Compound	Space group	Case	Method	Remark	Result
InN2Y	I41/amd, No. 141	(001)-oriented surface, 9.4 Å thin film	rVV10	doubtful: it includes the strain energy of another functional's geometry	specific surface energy 1.18 J m⁻²
AlGaO3	R3c, No. 161	Ge-on-Ga substitution (Ge_Ga), on 1 of 8 sublattice sites	GGA-PBEsol	-	unit-cell parameter a 4.912 Å; cell parameter along the c axis 13.23 Å; mean distance between the dopant and its 6 nearest neighbours 2.073 Å; lattice volume change on a per-atom basis 1.066 %
AlGa2Sb3	P3m1, No. 156	(11-20)-oriented surface, 4.4 Å thin film	r2SCAN meta-GGA	-	specific surface energy 0.48 J m⁻²
InO7ScSi2	C2, No. 5	-	GGA-PBEsol	-	mean separation ⟨d⟩ between silicon and its 4 closest neighbors 1.635 Å
Se2Te2TiZr	Pm, No. 6	nanosheet, layer number N = 1	DFT-LDA	doubtful	average DOS within approximately ±0.2 eV of the Fermi level 0.293 states/eV per atom
ClCu2I	Pmc21, No. 26	-	GGA-PBE	without LO-TO splitting	highest optical phonon frequency at Γ 212 cm⁻¹
CdPbTe2	R-3m, No. 166	-	PET-MAD-S 1.6 (machine-learned potential)	-	shear modulus (VRH average) 17.73 GPa; Young's modulus (Voigt–Reuss–Hill average) 46.83 GPa; C11 65.40 GPa; C12 33.65 GPa; C13 32.37 GPa; C33 63.36 GPa
Al2SeTe	P63mc, No. 186	As-on-Se substitution (As_Se), on 1 of 8 sublattice sites	DFT-LDA	doubtful: the moment doesn't fit the electron count, so bands are partly filled on this k-mesh	net spin magnetic moment per cell 0.555 Bohr magnetons; largest atomic spin magnetic moment 0.048 Bohr magnetons